Computed values

crystal & system & theory & remark & shortest bond length between an Cl atom of the adsorbate and an Hf atom of the surface [Å] & shortest bond length between an W atom of the adsorbate and an N atom of the surface [Å] & shortest bond length between an W atom of the adsorbate and an O atom of the surface [Å] & minimum H-bond length, surface O-H···Cl (H···acceptor distance) [Å] & largest change in W-Cl bond length on adsorption [Å] \\
\hline
aminated m-HfO2(001) (3.8 bridging NH2, 3.8 bridging OH per nm²) with adsorbed WCl5 & molecular adsorption, coverage 0.95 nm⁻² & r2SCAN+rVV10 & partly dissociated, with a bond stretched by over 18%; the surface is metastable, as it has a lower form & 2.65 & 2.27 & 1.95 & 2.35 & 0.430 \\